Within r2SCAN+rVV10, the reaction Si-F + HBr → Si-Br + HF of one molecule with one Si-F bond in fluorosilicate glass (SiOF) with 7% F (modelled as Si36F8O68) (at one 1.59 Å bond picked for a low transition state, with the attacked Si bonded to 1 F and 3 O, and the leaving F to 1 Si, with the molecule beside it, before it reacts) (remark: the glass is a bond-switching model) is found to have a leaving-group distance d(Si–F_lg) at the attacked Si of 1.58 Å, a distance from the molecule-derived Br to the attacked Si site of 3.86 Å, a separation of the migrating hydrogen from the molecule-derived bromine of 1.43 Å and a F···H distance (leaving atom to transferred atom) of 3.35 Å.
Within HSE06 hybrid DFT, the N_{Si} defect in β-trisilicon tetranitride (net spin 1 μB at charge +2 and 0 μB at charge +1) (remark: a lower electronic state was found; other motions may carry the capture; one vibration describes it poorly; from an extrapolated curve; such barriers missed their lab check, and real ones can be far lower) is found to have a Marcus electron-capture barrier, q = +2 of 1.84 eV.